HSE06 gives Co at the Zr position (Co(Zr)) in monoclinic zirconia (charge -2, spin 3/2, about C1 symmetry, nucleus: Co with 6 O at 2.06 to 2.32 Å, part of the defect and with the most spin) (remark: transition-metal guests' couplings missed their lab check; the orbital term is left out, and may be large) an A_iso(⁵⁹Co) of -175 MHz and a b(⁵⁹Co) (defined by A_∥ = a + 2b) of 15.5 MHz. r2SCAN gives a Ga atom (bonded to 4 O at 1.84 to 1.90 Å) in amorphous In-Ga oxide (In:Ga = 2:1) (defect-free, quenched sample 6) (remark: such values missed their lab check; a learned potential made the glass) a quadrupole interaction constant C_Q of the ⁷¹Ga nucleus of 22.0 MHz and an asymmetry η_Q of the quadrupole coupling tensor of 0.16. HSE06-D3(BJ)//r2SCAN+rVV10 predicts that the reaction Hf* + 4 F* + 4 Sn(acac)2(g) → Hf vacancy + Hf(acac)4(g) + 4 SnF(acac)(g) at a top Hf atom (originally bonded to 6 F) on HfF4 (-111) surface (surface unit cell of 1.78 nm²) (remark: r2SCAN+rVV10 missed its lab check on which materials etch) has an overall reaction energy per removed atom of 1.94 eV. rev-vdW-DF2 gives the band of the O-H stretch of OH bonded to Si (the higher in wavenumber of 2 such; one mode per cell) at the reacting site before the step La-O-H* + HfCl4 → La-O-HfCl3* + HCl (earlier: LaCp3 binds at O-H and loses Cp as CpH, then H2O replaces the grafted group's Cp with OH, releasing CpH (twice)) on α-cristobalite SiO2(101) surface with 4.9 single silanol groups per nm² (1.6 nm² supercell) (remark: not checked against measurements; other bonds also changed, which the equation doesn't show) an IR intensity per cell with the field normal to the surface of 42 km/mol.